Calculated properties

Task: estimate the PBEsol result for ScMgLa₂ (Pmm2, orthorhombic).
Answer: bulk modulus 35 GPa

Task: estimate the MACE-MPA-0 (machine-learned potential) result for Mg₄ZnHgO₆ (C2/m, monoclinic).
Answer: shear modulus (Hill average) 61.73 GPa, Young's modulus (Hill average) 161.2 GPa, highest zone-centre vibration of the computed cell 537.8 cm⁻¹, Poisson's ratio (Hill average) 0.306, longitudinal speed of sound in a polycrystal 6.080 km/s and transverse speed of sound in a polycrystal 3.217 km/s

Q: What does HSE06 give for VRuIrGa (F4̄3m, cubic) (at a pressure of 4.5 GPa) (remark: without LO-TO splitting)?
A: The top optical phonon is 245 cm⁻¹.

Q: What does HSE06 give for Ba2TaSnO6 (P4/mmm) (+1.5% uniaxial strain along [110])?
A: The density of states within about 0.2 eV of the Fermi level is 0.076 states/eV per atom, the energy relative to the unstrained cell is 2.201 meV/atom and the uniaxial stress, positive in tension is 3.236 GPa.

Q: What does r²SCAN+D3(BJ) give for Al₂BAs₃ (I4̄m2, tetragonal) (biaxially strained by +0.75% in the (001) plane)?
A: The theoretical band gap is 1.13 eV.

Q: What does PET-OMAD-S (machine-learned potential) give for Y₂AgGe (Amm2, orthorhombic) (remark: without LO-TO splitting)?
A: The top optical phonon is 189 cm⁻¹.

Task: estimate the PET-OMAD-S (machine-learned potential) result for CaMgAgAuZn (C222₁, orthorhombic).
Answer: energy of formation -0.39 eV per atom

Q: What does WC give for Ba2SrCaS4 (P2/m) (+2.25% uniaxial strain along [100], other dimensions held)?
A: The theoretical band gap is 2.02 eV.

Q: What does LDA give for InAlPSb (Pmc2₁, orthorhombic)?
A: The hole mass (harmonic mean over directions) is 0.182 m_e, the shear modulus (Hill average) is 31.79 GPa, the Young's modulus (Hill average) is 81.75 GPa, the highest zone-centre vibration of the computed cell is 431.8 cm⁻¹, the Poisson's ratio (Hill average) is 0.286 and the Vickers hardness (empirical estimate) is 4.800 GPa.

Q: What does r²SCAN give for Pt₆InSi (P4/mmm, tetragonal)?
A: The theoretical band gap is 0.00 eV.

Task: estimate the r²SCAN+SOC result for KRb₃Tl₂I₆ (C2, monoclinic) (remark: doubtful: it includes the strain energy of another functional's geometry).
Answer: energy of mixing from K2TlI3 and Rb2TlI3 in the Immm structure 0.801 meV/atom

Task: estimate the PET-OMAD-S+D3(BJ) (machine-learned potential) result for As₄Se₃Te₃ (Cm, monoclinic) (biaxially strained by -1% in the (100) plane).
Answer: volume 23.2 Å³ per atom

Task: estimate the HSE06 result for Hf₄ZnGaC₂ (P6̄m2, hexagonal).
Answer: volume 16.5 Å³ per atom

Q: What does SCAN+rVV10 give for As₂SSe₂ (C2/m, monoclinic)?
A: The volume is 22.1 Å³ per atom.

Q: What does LDA give for Sc₃C₂ (P3̄m1, trigonal) (at a pressure of 5 GPa)?
A: The volume is 14.5 Å³ per atom.

Task: estimate the r²SCAN result for CuRh₂Zn (I4̄m2, tetragonal) (remark: doubtful).
Answer: Drude plasma energy (mean over directions) 3.603 eV and Drude plasma energy (in the basal plane) 3.884 eV